LiFe$_2$Si (space group Fm$\bar{3}$m) by HISS (remark: doubtful: the run may have ended in a false, metastable or unconverged electronic or spin state) => min. optical phonon freq. at Γ (imag. as negative) 34.30 1/cm